{"compound": "wurtzite GaN", "space_group": "P63mc", "system": "As on N's site next to Mn on Ga's site, charge +1, spin 3/2, about Cs symmetry, nucleus: N with 1 Mn at 1.90 Å and 3 Ga at 1.98 Å, 1.9 Å from the atom with the most spin", "method": "HSE06", "integrated p spin density inside the atomic PAW sphere [electrons]": -0.089}
{"compound": "initially bare Rh(111), after adsorbing 4.0 Cl per nm²", "system": "0.75 nm² cell", "method": "RPBE//r2SCAN+rVV10", "remark": "r2SCAN+rVV10 missed its lab check on level shifts; r2SCAN+rVV10's magnetism here may be an artefact", "Φ [eV]": 4.88, "modification-induced work function change, ΔΦ [eV]": -0.11}
{"compound": "AuAl2", "space_group": "Fm-3m", "system": "free-standing 0.69 nm thick (111) film, 6 atomic layers thick, terminated on each side by Al 0.87 Å above the next Au plane before relaxation, current in the [1-21] direction at 300 K", "method": "PBEsol + non-self-consistent spin-orbit coupling on rescaled r2SCAN geometries", "remark": "not checked against measurements", "Sharvin conductance per unit width [G₀/nm]": 7.07, "conductance per unit cross-section in the ballistic limit [×10¹⁵ S/m²]": 0.791, "ballistic conductance per area normalized to the bulk value": 1.14, "σ/σ_bulk (same constant τ)": 0.794}
{"compound": "surface reaction AlH(CH3)2(ad) → AlH(CH3)(ad) + CH3(ad) on Al-terminated Al3Ta(110) after deposition of 17.2 Al atoms/nm²", "system": "cell cross-section 1.4 nm^2", "method": "r2SCAN+rVV10//rev-vdW-DF2", "remark": "the same calculation in rev-vdW-DF2 missed its lab check on clean surfaces' barriers; the barrier may be too high, as the path starts above the reactants' lowest state", "energy barrier for the surface reaction from the adsorbed initial state [eV]": 0.36, "ETS relative to the gas-phase reactant [eV]": -0.89, "difference in gas-referenced transition-state energy between the covered and clean surfaces (covered − clean) [eV]": 0.52}
{"compound": "wurtzite AlN", "space_group": "P63mc", "system": "S(N)-Sc(Al) complex, charge 0, spin 1/2, about Cs symmetry, nucleus: Sc with 4 N at 2.05 to 2.46 Å and 1 S at 2.39 Å, part of the defect and with the most spin", "method": "HSE06", "remark": "transition-metal guests' couplings missed their lab check; the orbital term is left out, and may be large", "smallest-magnitude principal value of the ⁴⁵Sc hyperfine tensor [MHz]": -36.3, "middle-magnitude principal ⁴⁵Sc HFCC [MHz]": -52.8, "largest-magnitude principal value of the ⁴⁵Sc hyperfine tensor [MHz]": -118, "core-polarization contribution to the ⁴⁵Sc isotropic hyperfine coupling constant [MHz]": -87.3}
{"compound": "gas-phase reaction Mo(cyclo[CH2CHCHCHCHCHCH])(CO)2 + Si(NH2)(OSiH3)3 → MoH(NHSi(OSiH3)3)(cyclo[CH2CHCHCHCHCHCH])(CO)2", "system": "second reactant: a molecular model of an amino group on oxide; surface modeled: silicon oxynitride", "method": "r2SCAN-D4//ωB97X-D3(BJ)", "remark": "not checked against measurements; a species has a lower, rearranged form; the path may end in a higher isomer of the product", "heat of reaction ΔH at 298 K [kJ/mol]": -57.0}
{"compound": "CoCl2(10-14) with a single CoCl2 unit added", "system": "reaction Co(NH3)* + 2 Cl* → CoCl2(NH3)(g) at the added Co atom (originally bonded to 4 Cl), 1.49 nm^2 surface supercell", "method": "rev-vdW-DF2//r2SCAN+rVV10", "remark": "not checked against measurements", "desorption energy of the volatile etch product [eV]": 1.62}
{"compound": "hydroxylated monoclinic ZrO2 (-111) facet with 4.5 μ-OH groups per nm²", "system": "surface Zr atom (bonded to 6 O and H; 1.6 Å below the adsorbate-free surface's top heavy atom) beside intact adsorbed SiHMe3, coverage 0.75 × 10¹⁴ cm⁻²", "method": "PBEsol ΔSCF on r2SCAN+rVV10 geometries", "remark": "its lab check passed, but had no case like this; less sure for a transition metal in a compound", "Zr 3d5/2 binding energy shift relative to the substrate peak [eV]": -0.25}
{"compound": "polar orthorhombic (Pca21) ZrO2 with uncompensated vacancies on 1.56% of the O sites", "system": "(111) film at +2% biaxial strain, Zr32O63 cell, uniform polarization reversal with oxygen crossing the cation planes, through Pbcm", "method": "r²SCAN", "remark": "not checked against measurements", "polarisation switching barrier [meV per formula unit]": 156.6, "ΔE(reversed − initial), same dopant site occupancy [meV per formula unit]": -0.4, "Ps along c (ΔP/2) [μC cm⁻²]": 71.8}
{"compound": "interstitial O near the interface of SiO2 on Si3N4", "system": "1.5 Å into the amorphous Si3N4 from interface 2, bonded to 3 Si at charge +2, bonded to 2 Si at charge -2", "method": "HSE06", "remark": "one site in one model; one charge is only metastable; the glass itself may hold the carrier; includes a wider rearrangement of the stack; the defect moves or rebonds away from this site; this method missed its lab check", "vertical trap level ET − EV(a-Si3N4) for charge +2 → +1 [eV]": 1.12, "E_relax after vertical transition (+2 → +1) [eV]": 1.24, "configuration-coordinate difference ΔQ between the +2 and +1 charge states [amu^½ Å]": 1.8}
{"compound": "clean Si(001)-2×1", "system": "band of the Si-Si stretch of SiH bonded to two Cl and Si (mixed with the symmetric Si-Cl stretch of Cl bonded to Si; motion of the slab's own bonds; one mode per cell) at the reacting site after the step SiH2Cl2(g) → SiHCl2* + H* (at the two atoms of one dimer (bare Si and bare Si)), 2.4 nm² cell", "method": "PBEsol", "remark": "the product may have lower forms", "mean bond distance of the stretching bonds [Å]": 2.329}
{"compound": "Ge", "space_group": "Fd-3m", "system": "ordered alloy with Si on 1 of 32 Ge sites, I-43m Ge31Si cell, zero net charge, [111] tensile loading, transverse and shear stresses relaxed", "method": "r²SCAN", "true tensile stress σ at ε = 15% [GPa]": 14.4, "true tensile stress σ at ε = 17.5% [GPa]": 14.7, "true tensile stress σ at ε = 20% [GPa]": 14.3}
{"compound": "reaction Ru(PhEt)(chd)* + O* → Ru(PhEt)* + cyclo[CH(O)CH2CH2CHCHCH]* on Ru(10-15)", "system": "PhEt: ethylbenzene, chd: 1,3-cyclohexadiene", "method": "rev-vdW-DF2", "remark": "the saddle is only one stage's, and another may be higher; the barrier may be too low, as DFT didn't follow the whole path; the barrier may be far too high, as the path may not begin at the reactant's lowest pose; the path may not begin at the reactant's pose; DFT didn't follow the whole path; the saddle is mainly another motion than the bond's breaking", "C-O bond length in the transition state (forming bond) [Å]": 1.45, "imaginary frequency of the transition state (magnitude, rigid slab) [1/cm]": 53, "net Bader charge on the adsorbate in the activated complex [e]": -0.93, "ΔZPE‡ (forward) [eV]": -0.01}
{"compound": "gaseous Si(allyl)F3", "system": "name: (allyl)trifluorosilane", "method": "binary-encounter-Bethe (BEB) theory on G0W0 levels//ωB97X-D3(BJ)", "remark": "not checked against measurements", "total EI cross section (12 eV) [Å²]": 0.228, "total EI cross section (15 eV) [Å²]": 0.825, "total EI cross section (20 eV) [Å²]": 2.97, "total EI cross section (30 eV) [Å²]": 7.19, "total EI cross section (50 eV) [Å²]": 11.3, "total EI cross section (70 eV) [Å²]": 12.6}
{"compound": "decomposition of NiCl2* to NiCl* + Cl* on the Ni/Si termination of NiSi(111) in the presence of preadsorbed nickel (7.8 atoms/nm²)", "system": "cell cross-section 1.16 nm^2", "method": "r2SCAN+rVV10//rev-vdW-DF2", "remark": "the same calculation in rev-vdW-DF2 missed its lab check on clean surfaces' barriers; the barrier may be too high, as the path starts above the reactants' lowest state; the saddle has no imaginary mode on a rigid slab", "activation energy of the reverse reaction from the separately adsorbed products [eV]": 0.52, "ETS relative to the gas-phase reactant [eV]": -4.16}
{"compound": "a shorted capacitor of wurtzite Al0.86Sc0.14N (0001) between Nb-ended NbN(111) electrodes", "system": "8 cation planes thick, ordered alloy with zigzag chains of the rarer cation, rock-salt NbN strained to fit the film, abrupt single-domain model", "method": "TASK on r2SCAN+rVV10 geometries", "remark": "not checked against measurements", "out-of-plane electric field Ez inside the film (negative if antiparallel to P) [MV/cm]": 6.6}
{"compound": "reaction in which HF, acting with the H3O⁺ cation, splits the Sn–O bond of SnF3–OSi(OH)3 (a cluster model of tin silicate) in water", "system": "explicit solvation by 3 extra waters, 1 molar etchant in preassociated form, bond from metal to entering group formed first", "method": "ωB97M-V/C-PCM//B3LYP-D4", "remark": "this method missed its lab check; the change with temperature is unreliable; the metal has fewer neighbors than in many solids, so may react far more easily than its film; the metal may hold too few waters; ωB97M-V's barriers on metals are below measured ones; forms with a further bridge, which can be much lower, were left out", "log10 of the per-bond transition state theory rate in s⁻¹ at 80 °C with 1 M preformed etchant complex": 8.5}
{"compound": "Ga-Zn-O in the amorphous phase (Ga:Zn at. ratio 1:5)", "system": "Zn atom (with a share of the trapped electrons; neighbours O at 1.96, 1.97 and 2.04 Å; nearest metal Zn at 2.51 Å; 1.63 Å from the defect) at an O vacancy (charge 0; the missing O was bonded to 1 Ga and 3 Zn; nearest metals Zn at 1.5 Å, Zn at 1.6 Å, Zn at 1.6 Å, Ga at 2.6 Å and Zn at 3.2 Å)", "method": "r²SCAN", "remark": "such values missed their lab check; a learned potential made the glass; the sign means little, as η is near 1", "zinc-67 quadrupolar coupling C_Q [MHz]": -13.7, "asymmetry ηQ of the quadrupole coupling tensor": 0.95}
{"compound": "Ag", "space_group": "Fm-3m", "system": "point defect Sc(Ag)", "method": "r²SCAN", "net Bader charge of scandium [e]": 1.62, "atomic magnetic moment of scandium [μB]": 0, "trace of the relaxation volume tensor [Å³]": 3.2, "minimum Sc-Ag distance [Å]": 2.92}
{"compound": "bare monoclinic HfO2(001)", "system": "C atom (bonded to 3 H and Si, and to Hf of the surface) of intact adsorbed SiMe3(NHSiMe3), coverage 0.95 per nm²", "method": "r2SCAN ΔSCF on r2SCAN+rVV10 geometries", "remark": "its lab check passed, but had no case like this; the surface is metastable, as it has a lower form; at best metastable, as a reacted form is lower; a bond of the surface opens", "C 1s core-level binding energy (CLBE, from the surface's pre-adsorption vacuum level, aligned to one measured peak) [eV]": 290.54}
{"compound": "single V adatom on the Cu(110) surface", "method": "transition-state theory on PBEsol with r2SCAN+rVV10's prefactor", "remark": "the same calculation in r2SCAN+rVV10 missed its lab check on barriers; the adatom is metastable, as it's lower once it enters or rearranges the surface", "surface-diffusion hop rate per path, lowest-barrier direction, 25 °C [s⁻¹]": 2.2e+09, "surface-diffusion hop rate per path, lowest-barrier direction, 100 °C [s⁻¹]": 8.8e+09, "surface-diffusion hop rate per path, lowest-barrier direction, 250 °C [s⁻¹]": 4.3e+10, "surface-diffusion hop rate per path, lowest-barrier direction, 400 °C [s⁻¹]": 1.1e+11}
{"compound": "(101) surface of α-cristobalite SiO2 with a single-silanol density of 4.9 nm⁻²", "system": "N atom (in C10H18HfNO; bonded to 2 C and Hf) of the adsorbed product of the step O-Hf(C5H5)(NMe2)2* + iPrOH → O-Hf(C5H5)(NMe2)(OiPr)* + HNMe2 (earlier: HfCp(NMe2)3 binds at O-H and loses NMe2 as HNMe2), coverage 0.61 × 10¹⁴ cm⁻²", "method": "HSE06 ΔSCF on r2SCAN+rVV10 geometries", "remark": "not checked against measurements; the product may have lower forms", "N 1s core-level shift (CLS) vs. N bonded to 2 C and Hf in gas-phase CpHf(NMe2)3, averaged over 3 such atoms [eV]": 0.34}
{"compound": "solid Fe(C9H11O)(C5H5) (C9H11O has SMILES CCCC([O-])=C1C=CC=C1)", "system": "molecular crystal, space group P212121, 4 formula units per primitive cell", "method": "PBE0-D4//rev-vdW-DF2", "remark": "the same calculation in rev-vdW-DF2 missed its lab check on differences between like compounds", "magnitude of the static lattice energy (vibrations neglected) [kJ/mol]": 100.2, "sublimation enthalpy ΔH_sub at 298 K [kJ/mol]": 95.0, "D4 London dispersion contribution to the sublimation energy (no vibrations) [kJ/mol]": 101.4}
{"compound": "RuTi", "space_group": "Pm-3m", "system": "vacancy-mediated zinc diffusion, substituting for Ti, as a complex with a vacant Ti site", "method": "RPBE on r2SCAN geometries", "remark": "not checked against measurements; may not be converged with the cell's size", "binding energy of the solute–vacancy pair (positive values mean binding) [eV]": -0.28}